Crystal; Symmetry; Case; Functional; Remark; Result
WMo3S3Se5; P3m1, No. 156; -3% equibiaxial strain in (0001); GFN1-xTB (tight binding); doubtful: it relaxed to a cell whose proportions differ from the given one's by over 8%; me* 0.81 m_e
WRuIrCo; Pmmm, No. 47; -1.5% [100] uniaxial strain; MACE-MPA-0 (machine-learned potential); -; average volume per atom 13.6 Å3/atom
PbHfO3; Pm-3m, No. 221; lattice fixed to that of PbRuO3; PBEsol; without LO-TO splitting; highest optical phonon frequency at Γ 778 cm⁻¹
HfZrCN; R3m, No. 160; -; r2SCAN; -; average volume per atom 12.3 Å3/atom